Computed values

Formula  Symmetry  System  Theory  Remark  Result
alpha-quartz SiO₂  -  beryllium-for-silicon substitution (Be_{Si}), charge -1, spin 1/2, about C1 symmetry, nucleus: Be with 4 O at 1.55 to 1.65 Å, part of the defect, 1.65 Å from the atom with the most spin  PBEsol on HSE06 geometries  -  A_iso(⁹Be) 2.93 MHz; axial component b of the beryllium-9 hyperfine tensor (A∥ = A_iso + 2b) 0.81 MHz; e²qQ/h (⁹Be) 0.81 MHz; spin-up minus spin-down electron count in the atom's Voronoi cell -0.007 electrons
dissociation of adsorbed IrH(PF₃) into adsorbed Ir(PF₃) and H on Ir(111)  -  -  rev-vdW-DF2  this method puts whole depositions too far uphill  ΔE_rxn (species adsorbed separately) 0.13 eV
rutile-type TiO₂–SiO₂ superlattice with (110) interfaces  -  2 and 2 cation planes in turn, stress-free, space group Pma2, the ideal rutile cell's axes a ≤ b, single domain at 0 K and fixed strain  DFT-LDA  the same calculation in r2SCAN+rVV10 missed its lab check; functionals disagree on whether it's polar; the cell is polar, so this may be a frozen ferroelectric's response; its symmetry isn't settled; undoped rutile TiO2 comes out much too soft  isotropic average of the static dielectric tensor 386; static dielectric constant perpendicular to the layers 23.1; static relative permittivity along the a axis 29.8; static κ along the b axis 29.8; zero-frequency relative permittivity for E ∥ c 1100
low-density a-InGaZnO₄ (ρ = 4.75 g/cm³)  -  O atom (bonded to 1 In, 1 Ga and 1 Zn at 1.86 to 2.05 Å), defect-free, quenched sample 7  HSE06 on r2SCAN geometries  such values missed their lab check; a learned potential made the glass  ¹⁷O quadrupolar coupling constant C_Q 4.29 MHz
Ti(HI)(NH)I₂ adsorbed on the N/Ti-terminated TiN(100) surface  -  -  rev-vdW-DF2  some starts fell apart, so it may be short-lived  net QTAIM charge on the adsorbate -0.48 e; work function change upon adsorption at one adsorbate per 1.07 nm² 0.54 eV; highest harmonic wavenumber of the adsorbate 3411 cm⁻¹
Si(100)-(2×1), with one H on each dimer atom  -  reaction Si-H* + Si(nPr)(OMe)3 → Si-Si(nPr)(OMe)2* + MeOH (ligand exchange on a hydrogen-ended surface), 1.18 nm² cell  ωB97M-V//r2SCAN+rVV10  not checked against measurements  adsorption energy before reaction (negative if bound) -0.60 eV; reaction energy with both reactants and products at infinite separation 0.53 eV; energy of the adsorbed products relative to the separated reactants, before desorption 0.16 eV; ΔE_des of the gaseous product 0.38 eV
one vanadium atom on an unsupported, defect-free monolayer of 1H-MoTe₂  -  -  HSE06+rVV10 on r2SCAN+rVV10 geometries  not checked against measurements; assumes that the spin changes freely  activation energy for penetration of the sheet from its lowest-energy site 3.24 eV
second transition state in the aqueous cleavage of the Si-N bond of Si(NH2)2(OH)-N(SiH3)2 (a cluster model of silicon nitride) by water  -  3 further explicit waters, in pure water, associative path; at this point: Si-N breaks and 2 H transfers  ωB97M-V/SMD//B3LYP-D4  -  Si(central)–N(leaving) Wiberg index 0.42; IAO atomic charge at the Si centre 1.77 e; charge of the departing N atom in the intrinsic atomic orbital basis -1.18 e
KAu₄Sn₂  I-4c2  r2SCAN structure  r2SCAN + Boltzmann transport with a constant mean free path  not checked against measurements  [ρ(B) − ρ(0)]/ρ(0) (orbital, B ⊥ J, mean of three axes, Bλ = 100 T nm) 4.9 %; [ρ(B) − ρ(0)]/ρ(0) (orbital, B ⊥ J, mean of three axes, Bλ = 1000 T nm) 86 %; longitudinal Lorentz-force magnetoresistance Δρ/ρ0 (three-axis mean, B × mean free path = 100 T nm) 1.8 %; longitudinal Lorentz-force magnetoresistance Δρ/ρ0 (three-axis mean, B × mean free path = 1000 T nm) 25 %
bare Ru(0001)  -  reaction Ru(tmm)(CO)3 → C7H5O3Ru* + H* (by C-H scission; Ru(tmm)(CO)3 = tricarbonyl(trimethylenemethane)ruthenium) at a full inhibitor layer of HCOOH (bound by HCOOH → CHO2* + ½ H2; 7.6 per nm²), less one molecule per cell,, 1.57 nm² cell  rev-vdW-DF2//r2SCAN+rVV10  not checked against measurements; an unconfirmed saddle; the inhibitors move aside, over an unknown barrier  ETS − E(separated reactants) 1.19 eV; activation barrier from the adsorbed state 1.74 eV; transition-state energy difference between the inhibited and uninhibited surfaces (inhibited − uninhibited, each at its best site) 4.23 eV
CH₃C(O)₂CHC(CH)O/Mo(110) adsorption system  -  -  rev-vdW-DF2  -  nearest-neighbour C_ads–Mo_surf distance 2.19 Å; nearest-neighbour O_ads–Mo_surf distance 2.09 Å; longest intra-adsorbate C-C bond length 1.52 Å; longest C–O bond in the adsorbed species 1.46 Å
otherwise hydrogen-terminated Ge(110) surface  -  band of the bend of GeH bonded to three Ge (4 modes per cell) at the reacting site after the step GeH4(g) → GeH3* + H* (at two bonded surface atoms (bare Ge and bare Ge)), 1.4 nm² cell  r2SCAN+rVV10  not checked against measurements; this method's intensities are noisy on Si and Ge, and weak ones by twofold or more; the product may have lower forms  out-of-plane IR intensity per cell 3.0 km/mol
non-crystalline Si₃N₄ with 4.3 surface NH₂ and 4.3 surface NH per square nanometer  -  reaction N-H* + LaCp3 → N-La(C5H5)2* + CpH (LaCp3 = tris(cyclopentadienyl)lanthanum), 1.16 nm² cell, gas at 10 Pa  transition-state theory on r2SCAN+rVV10  this method missed its lab check on sticking probabilities; crowded by its periodic images; its edge-sharing tetrahedra may be unusually reactive; one patch of a glass that a learned potential made; the slab has a lower form  Arrhenius activation energy of the reaction from the adsorbed state at 250 °C 0.89 eV; lg(A/s⁻¹) for the forward reaction of the adsorbed reactant, T = 250 °C 13.3; log10[k(250 °C)/s⁻¹] for the adsorbed precursor state reacting 4.7; base-10 logarithm of the reverse rate coefficient in s⁻¹ at 250 °C 10.3; decadic logarithm of the reaction probability per incident molecule at 250 °C -0.4
dissociative electron attachment to gas-phase CHFBrI yielding I⁻ and CHFBr  -  -  PBE0-D3(BJ)//ωB97X-D3(BJ)  not checked against measurements  thermodynamic threshold energy at 0 K -0.92 eV
cyclo[CH₂CH₂CH₂CH₂CH₂](ads) on HfN(100), Hf/N-terminated  -  -  rev-vdW-DF2  the program warned about an electronic state  change in zero-point energy upon adsorption -0.03 eV; net QTAIM charge on the adsorbate -0.10 e; work function change upon adsorption at one adsorbate per 1.03 nm² -0.41 eV; highest harmonic wavenumber of the adsorbate 3000 cm⁻¹
the reaction Ru(C2H5)F4* → RuF4* + C2H5* on Al-terminated RuAl(100)  -  -  r2SCAN+rVV10//rev-vdW-DF2  this method puts whole depositions too far uphill  ΔE_rxn (species adsorbed separately) -0.14 eV